Crystal & Space group & System & Theory & Energy relative to the unstrained structure [meV per atom] & Average in-plane stress (σxx + σyy)/2 (tensile > 0) [GPa] \\
\hline
BaPI & Cc & +2.4% biaxial strain in the (100) plane, other dimensions held & SevenNet-l3i5 (machine-learned potential) & 6.114 & 0.935 \\